According to BLYP, Si substituting for Ga (site 1 of 2) in Sr3GaSb3 (P21/c) (1 in 8) (remark: doubtful: it includes the strain energy of another functional's geometry) has a substitution energy of 1.34 eV.
At the GGA-PBEsol level, Zn3PbSe4 (Pm-3m) shows a bulk modulus of 70 GPa.
At the DFT-LDA level, Si6CGe5 (No. 5) (remark: doubtful: it includes the strain energy of another functional's geometry) shows a formation energy of 0.10 eV per atom.
According to optB88-vdW, Ag2Cu4Al (No. 160) (remark: doubtful: it includes the strain energy of another functional's geometry) has a formation energy of 0.08 eV per atom.
At the HSE level, Ga substituting for Mn in a sheet of VMn3Te8 (1 in 9) (remark: doubtful: it includes the strain energy of another functional's geometry) shows a substitution energy of 0.97 eV.
At the HSE06+D3(BJ) level, BiSbSe2Cl2 (No. 6) shows a volume of 27.9 Å³ per atom.
At the HISS level, KLaYMnO5 (No. 44) shows a largest spin moment on one atom of 3.425 μB.
According to r²SCAN+D3(BJ), Sn substituting for Al in SrAl2S4 (Cccm) (1 in 12) has a net spin moment of the cell of 1 μB and a largest spin moment on one atom of 0.197 μB.
According to MACE-MPA-0 (machine-learned potential), the neutral As vacancy (V_As) (site 1 of 5) in GaAl6P2As5 (No. 160) (42-atom cell, μi = μi(pure element)) has a formation energy of 2.87 eV.
According to AM05, In substituting for Cu (In_Cu) in åkermanite-type Sr2CuSi2O7 (sublattice concentration 1/4) (remark: doubtful: it includes the strain energy of another functional's geometry) has a substitution energy of -2.69 eV.
At the rMS-RPBEl level, CaLa2CrO6 (No. 148) shows a spin polarisation near the Fermi level of 100 % and a largest spin moment on one atom of 1.985 μB.
At the GGA-PBEsol level, a (110)-oriented Ti2NbSn surface (No. 40) (film 4.3 angstroms in thickness) shows a surface energy of 1.85 J/m².
According to LDA+SOC, Pd substituting for Pt (Pd_Pt) (site 1 of 3) in Ta4Pt5Zn (No. 123) (20% Pd substitution) has a density of states within about 0.4 eV of the Fermi level of 0.557 states/eV per atom.
At the GGA-PBEsol level, a (10-10)-oriented NiAs-type MgSe surface (No. 194) (film 10.0 angstroms in thickness) shows an ionization potential of 6.08 eV.
At the HSE level, the (110) surface of K2Pd2CoS4 (Fmmm) (7.9 Å film) shows a net magnetic moment of 0.26 μB per atom.
According to PET-MAD-S 1.6 (machine-learned potential), Zr substituting for Ta (Zr_Ta) in TaPd (No. 129) (sublattice concentration 1/16) has a substitution energy of -0.30 eV.
At the HSE06+D3 level, an ultrathin sheet of WSTe (No. 6) (thickness of 2 layers) shows a calculated band gap of 1.66 eV.
According to GGA-PBEsol, AuAg6In2 (C2/m) has a volume of 17.6 Å³ per atom.
According to HSE, neutral antisite Sn on the Pt sublattice (Sn_Pt) (site 2 of 3) in Ca2MgPt4Sn3 (No. 115) (30-atom cell, μi = μi(pure element)) (remark: doubtful: it includes the strain energy of another functional's geometry) has a formation energy of 1.59 eV.
According to HSE, Mg substituting for Zn (Mg_Zn) (next to 8 Ca) in Ca6AuZn5 (No. 12) (sublattice concentration 1/15) has a density of states within about 0.4 eV of the Fermi level of 0.549 states/eV per atom.
According to r²SCAN+rVV10, a (001)-oriented Co3Ni surface (No. 59) (film 12.8 angstroms in thickness) has a density of states within about 0.2 eV of the Fermi level of 0.678 states/eV per atom, a spin polarisation near the Fermi level of -66.01 % and a largest spin moment on one atom of 2.035 μB.
At the HSE level, P substituting for Si (P_Si) (site 2 of 2) in ZrNb2Si2C5 (No. 156) (sublattice concentration 1/8) shows a substitution energy of 1.19 eV.
According to r²SCAN+SOC, Sn substituting for Ge (Sn_Ge) (site 2 of 2) in Mo12PtGe3 (No. 47) (sublattice concentration 1/6) (remark: doubtful: it includes the strain energy of another functional's geometry) has a substitution energy of 0.98 eV.
According to PET-MAD-S 1.6 (machine-learned potential), PdAuAgCu (No. 99) has a volume of 15.4 Å³ per atom.